| Formula | System | Theory | Remark | Adsorption energy prior to reaction (negative values indicate binding) [eV] | Reaction energy from separated reactants to separated products [eV] | Reaction energy ΔEr before product desorption, referenced to the separated reactants [eV] | Gaseous product desorption energy [eV] |
|---|---|---|---|---|---|---|---|
| (101) face of α-cristobalite (SiO2) bearing 4.9 single silanols (≡Si–OH) per square nanometre | reaction O-Ta(NMe2)3(OH)* + H2O → O-Ta(NMe2)2(OH)2* + HNMe2 (co-reactant's ligand exchange; following O-H* + Ta(NMe2)5 → O-Ta(NMe2)4* + HNMe2 and then O-Ta(NMe2)4* + H2O → O-Ta(NMe2)3(OH)* + HNMe2; the grafted Ta is bonded to one O of the surface), 1.63 nm² cell | HSE06-D3(BJ)//r2SCAN+rVV10 with a ωB97M-V cluster correction | not checked against measurements | -1.00 | -0.60 | -1.60 | 1.00 |